Simulation summary

Calculations on the transition state of the gas-phase abstraction Rh(EtCp)(chd) + H → Rh(cyclo[C(CHCH3)CHCHCHCH])(chd) + H2 (doublet path; chd: 1,3-cyclohexadiene) with ωB97X-D3(BJ) yield a C-H distance (breaking bond) of 1.28 Å, a C-H Mayer bond order (breaking bond) of 0.56, a H-H distance (forming bond) of 1.02 Å and a H-H Mayer bond order (forming bond) of 0.41.